Calculated properties

Ru (P6₃/mmc), cleavage along the (112̄0) plane, cut between atomic planes 1.35 Å apart by r2SCAN (remark: r2SCAN probably overstates the clean faces' magnetism) -> traction at a rigid opening displacement of 1.4 Å 25.3 GPa, traction at a rigid opening displacement of 1.9 Å 15.2 GPa, traction at a rigid opening displacement of 2.6 Å 7.23 GPa, traction at a rigid opening displacement of 3.6 Å 2.20 GPa
Al (Fm-3m), cleavage through a sheet of Mn on Al sites in the (111) plane, 3.63 Mn per nm² or 1 per 4 primitive cells of the plane, neutral cell, cut between atomic planes 2.30 Å apart by r2SCAN -> traction at a rigid opening displacement of 0.25 Å 11.4 GPa, traction at a rigid opening displacement of 0.45 Å 14.3 GPa, traction at a rigid opening displacement of 0.51 Å 14.5 GPa, traction at a rigid opening displacement of 0.65 Å 13.9 GPa, traction at a rigid opening displacement of 0.9 Å 11.2 GPa, traction at a rigid opening displacement of 1.4 Å 6.30 GPa
Co (P63/mmc), cleavage through a sheet of In on Co sites in the (0001) plane, 4.78 In per nm² or 1 per 4 primitive cells of the plane, neutral cell, cut between atomic planes 1.98 Å apart by PBEsol -> traction at a rigid opening displacement of 2.2 Å 4.71 GPa
Cu (Fm3̄m), (111) cleavage with Ag replacing Cu atoms at the fracture plane, 4.52 Ag per nm² or 1 per 4 primitive cells of the plane, neutral cell, cut between atomic planes 2.06 Å apart by r2SCAN -> traction at a rigid opening displacement of 0.25 Å 16.8 GPa, traction at a rigid opening displacement of 0.45 Å 19.8 GPa, traction at a rigid opening displacement of 0.65 Å 18.9 GPa, traction at a rigid opening displacement of 0.9 Å 15.9 GPa, traction at a rigid opening displacement of 1.4 Å 9.41 GPa, traction at a rigid opening displacement of 2.2 Å 3.57 GPa
MgO (Fm3̄m), cleavage along the (110) plane, cut between atomic planes 1.48 Å apart, with Mg and O outermost on both sides by r2SCAN -> traction at a rigid opening displacement of 0.15 Å 19.9 GPa, traction at a rigid opening displacement of 0.3 Å 30.8 GPa, traction at a rigid opening displacement of 0.45 Å 35.5 GPa, traction at a rigid opening displacement of 0.56 Å 36.3 GPa, traction at a rigid opening displacement of 0.6 Å 36.2 GPa, traction at a rigid opening displacement of 0.8 Å 33.6 GPa